Calculated properties

Calculations on a surface Ir atom (bonded to 9 Ir, and to C of the adsorbate; 1.1 Å below the adsorbate-free surface's top heavy atom) beside intact adsorbed (1,3-cyclohexadiene)(methylcyclopentadienyl)iridium on (2×2)-O_fcc/Ir(111) at θ_O = 0.25 (coverage = 0.98/nm2) with r2SCAN ΔSCF on r2SCAN+rVV10 geometries (remark: its lab check passed, but had no case like this) yield an Ir 4f7/2 binding energy (referenced to the Fermi level, calibrated to one measured line) of 60.47 eV, an E_B(Ir 4f7/2) − E_B(substrate Ir 4f7/2) of -0.33 eV, an Ir 4f7/2 core-level shift excluding final-state screening, relative to the same line of the substrate of -0.50 eV and a ΔBE_final(Ir 4f7/2) vs. substrate peak of 0.17 eV.